Compound; Symmetry; Case; Functional; Cell volume per atom [Å³/atom]
orthorhombic Br₂F₂Ti; Cmmm; (010) in-plane biaxial strain of +0.8%; MACE-MPA-0+D3(BJ) (machine-learned potential); 25.6
orthorhombic Cu₃Ni; Cmmm; (100) in-plane biaxial strain of -2.4%; EAM (force field); 11.4